Computed values

Calculations on Ge(100)-(2×1), with one H on each dimer atom, after adsorbing 3.1 HCl per nm² (1.28 nm² cell) with r2SCAN+rVV10 (remark: a rebuilt layer, which a real surface needn't reach; from a provisional projection) yield an arithmetic mean of the Cl-Ge ICOHP over added Cl atoms bonded to 1 Ge of -6.19 eV and an ICOBI bond index of the Cl–Ge bonds, averaged over added Cl with Ge coordination number 1 of 0.86.